trisilylamine adsorbed on β-Si3N4(0001) with 6.0 OH and 6.0 NH per nm², molecular adsorption, coverage 0.67 nm⁻²
functional: RPBE-D3//r2SCAN+rVV10
remark: not checked against measurements; the surface is metastable, as it has a lower form
adsorption energy, defined as E(adsorbate/surface) − E(surface) − E(free adsorbate): -0.53 eV

HN(CH$_{3}$)$_{2}$ on the Al/Cu-terminated η2-CuAl(001) surface, with a the longest and b the shortest cell axis
functional: RPBE//rev-vdW-DF2
remark: the same calculation in rev-vdW-DF2 missed its lab check
energy of adsorption (negative = exothermic): -0.68 eV
formation energy relative to CH$_{4}$(g), NH$_{3}$(g) and H$_{2}$(g): 1.51 eV

adsorbed CO on Si/Ti-terminated Ti$_{5}$Si$_{3}$(0001)
functional: rev-vdW-DF2
remark: this method missed its lab check; the program warned about an electronic state
energy of adsorption (negative = exothermic): -2.62 eV
formation energy relative to CH$_{4}$(g), H$_{2}$O(g) and H$_{2}$(g): 0.13 eV

SiMe2Cl2 adsorbed on Si(111), with one H on each top Si atom, molecular adsorption, coverage 0.87 nm⁻²
functional: rev-vdW-DF2//r2SCAN+rVV10
remark: not checked against measurements
adsorption energy, defined as E(adsorbate/surface) − E(surface) − E(free adsorbate): -0.29 eV

CH3CH2CH2CH3 adsorbed on Al/Ru-terminated RuAl(110)
functional: r2SCAN+rVV10//rev-vdW-DF2
remark: the same calculation in rev-vdW-DF2 missed its lab check; the slab's lower magnetic state isn't used
energy of adsorption (negative = exothermic): -0.74 eV
ΔE$_{form}$ (ref. CH$_{4}$(g) and H$_{2}$(g)): 1.48 eV

MoCl$_{4}$ on Si/Mo(321) at an Si precoverage of 5.4 atoms/nm², slab area 1.11 × 10⁻¹⁴ cm² per cell
functional: RPBE//rev-vdW-DF2
remark: the same calculation in rev-vdW-DF2 missed its lab check on clean surfaces; it may split as it lands
energy of adsorption (negative = exothermic): -1.88 eV

CH$_{3}$CH(CH$_{3}$)OH adsorbed on the (111) face of iridium with an existing adlayer of 3.1 acac/nm², 1.61 nm² cell, acac: acetylacetonate
functional: rev-vdW-DF2
remark: this method missed its lab check on clean surfaces; the layer has a lower arrangement that the search missed; the search may have missed a lower arrangement of the layer
energy of adsorption (negative = exothermic): -0.53 eV

MeCpH adsorbed on Al-terminated D023-ZrAl3(110), MeCpH: 1-methylcyclopentadiene
functional: rev-vdW-DF2
remark: this method missed its lab check
energy of adsorption (negative = exothermic): -1.16 eV
ΔE$_{form}$ (ref. CH$_{4}$(g) and H$_{2}$(g)): 5.32 eV

Al(CH$_{3}$)$_{3}$ adsorbed on the Al/Ni-terminated (110) surface of NiAl precovered with 1.2 dmap per nm², 1.64 nm² cell, dmap: 1-dimethylamino-2-propoxide
functional: RPBE//rev-vdW-DF2
remark: the same calculation in rev-vdW-DF2 missed its lab check on clean surfaces; the layer rearranges into a lower form than its reference; the search may have missed a lower arrangement of the layer
energy of adsorption (negative = exothermic): 0.03 eV

RuCp2 adsorbed on bare zinc-blende ZnS(110), molecular adsorption, coverage 0.82 nm⁻²
functional: rev-vdW-DF2//r2SCAN+rVV10
remark: the same calculation in r2SCAN+rVV10 missed its lab check
adsorption energy, defined as E(adsorbate/surface) − E(surface) − E(free adsorbate): -0.58 eV

ZrCl4 adsorbed on bare GaP(110), coverage 0.80 per nm², intact
functional: RPBE-D3//r2SCAN+rVV10
remark: the same calculation in r2SCAN+rVV10 missed its lab check
adsorption energy, defined as E(adsorbate/surface) − E(surface) − E(free adsorbate): -1.12 eV

CO$_{2}$ on Rh(211) with 5.6 preadsorbed CO per nm², slab area 1.07 × 10⁻¹⁴ cm² per cell
functional: RPBE//rev-vdW-DF2
remark: the same calculation in rev-vdW-DF2 missed its lab check on clean surfaces
energy of adsorption (negative = exothermic): 0.10 eV

MoF$_{6}$ on hydroxylated wz-ZnO(10$\bar{1}$0) (3.0 terminal OH, 3.0 bridging OH, 3.0 H$_{2}$O per nm²), molecular adsorption, coverage 0.75 nm⁻²
functional: HSE06-D3//r2SCAN+rVV10
remark: not checked against measurements; at best metastable, as a reacted form is lower in r2SCAN+rVV10; a bond of the surface opens
adsorption energy, defined as E(adsorbate/surface) − E(surface) − E(free adsorbate): -1.71 eV

SiH3CH3 adsorbed on Si-terminated MnP-type RhSi(011) (axes b < a < c) precovered with 8.8 CH3 per nm², slab area 1.58 × 10⁻¹⁴ cm² per cell
functional: RPBE//rev-vdW-DF2
remark: the same calculation in rev-vdW-DF2 missed its lab check on clean surfaces; the layer rearranges into a lower form than its reference; the search may have missed a lower arrangement of the layer
energy of adsorption (negative = exothermic): 0.12 eV

ZnEt2 adsorbed on GaAs(110), with one OH on each top Ga and one H on each top As, molecular adsorption, coverage 0.74 nm⁻²
functional: RPBE-D3//r2SCAN+rVV10
remark: not checked against measurements; the surface is metastable, as it has a lower form
adsorption energy, defined as E(adsorbate/surface) − E(surface) − E(free adsorbate): -0.75 eV

RuCp2 adsorbed on bare amorphous Al2O3, molecular adsorption, coverage 0.90 nm⁻²
functional: r2SCAN+rVV10 in VASP
remark: not checked against measurements; one small patch, and a learned potential made the glass; a bond of the surface opens
adsorption energy, defined as E(adsorbate/surface) − E(surface) − E(free adsorbate): -1.20 eV